Computed values

## Se [Pbam]
PBE+D3(BJ) results
calculated Eg: 0.0 eV
observed: Se (grey (trigonal), P3121): band gap 1.8 eV